DFT results

DFT-HSE06 gives MnP-type NiSi (Pnma) (+3% biaxial strain in the (001) plane) an average DOS within approximately ±0.2 eV of the Fermi level of 0.191 states/eV per atom, a strain-induced change in total energy of 20.34 meV per atom and a ⟨σ_∥⟩ (tension positive) of 8.132 GPa. DFT-r2SCAN predicts that CuSn₂ (Pnnm) has an average DOS within approximately ±0.2 eV of the Fermi level of 0.357 states/eV per atom. DFT-PBEsol predicts that FeCoB₂ (Imm2) (at the lattice parameters of FeRuB₂) has an average DOS within approximately ±0.2 eV of the Fermi level of 0.698 states/eV per atom, a Fermi-surface average of v_F of 2.187 10⁵ m/s, a spin polarization P close to the Fermi level of 2.05 % and a max. atomic spin moment m_s of 0.268 Bohr magnetons. r2SCAN+rVV10 predicts that Hf₃ZrCN₂ (I4mm) (at the lattice parameters of Hf₃NbCN₂) has an average DOS within approximately ±0.2 eV of the Fermi level of 0.460 states/eV per atom.